the mean of r²SCAN and BEEF-vdW predicts that oxygen on a monolayer of Ag on Au(111) has an O adatom adsorption energy (1/4 ML) of -0.45 eV, a ΔE$_{ads}$(O, 1/4 → 1/2 ML) of 0.54 eV, an incremental adsorption energy of O from 1/2 to 1 ML coverage of 1.53 eV, a work function at 1/4 ML relative to the clean surface of 1.14 eV, a frequency of the oxygen vibration normal to the surface at 1/4 ML coverage of 378 cm⁻¹ and a swap energy of the two topmost layers of the oxygen-covered surface of 0.026 eV/atom.